Simulation summary

GGA-PBEsol run on Ir₆WTa (P6̄m2) finished: density of electronic states g(E) within roughly 0.2 eV on either side of the Fermi level = 0.451 states/eV per atom
SOGGA run on GaRu₃C (Pm3̄m) finished: density of electronic states g(E) within roughly 0.2 eV on either side of the Fermi level = 1.005 states/eV per atom, Hill shear modulus = 141.4 GPa, E_Hill = 364.1 GPa, elastic tensor component C11 = 564.4 GPa, elastic tensor component C12 = 146.1 GPa, elastic tensor component C44 = 108.3 GPa
r²SCAN run on In₂Ni₃ (P3̄m1) finished: density of electronic states g(E) within roughly 0.2 eV on either side of the Fermi level = 0.791 states/eV per atom
MACE-MPA-0 (machine-learned potential) run on Ni₅Mn₂Fe₃ (P3m1) finished: formation energy from the elements = 0.02 eV per atom
MACE-MPA-0 (machine-learned potential) run on AlNaSe₂ (I4̄2d) finished: lowest zone-center optical phonon frequency (negative if imaginary) = 58.48 cm^-1
r²SCAN run on InAu₂PdCo (P3m1) finished: density of electronic states g(E) within roughly 0.4 eV on either side of the Fermi level = 0.466 states/eV per atom, maximum spin magnetic moment on a single atom = 2.138 μ_B
DFT-LDA run on CdNiMg₂ (Fm3̄m), keeping the Mg₂NiCu lattice finished: net magnetic moment μ = 0.00 Bohr magnetons per atom
GGA-PBEsol run on PtPd3Ni4 (I4/mmm) finished: net magnetic moment μ = 0.53 Bohr magnetons per atom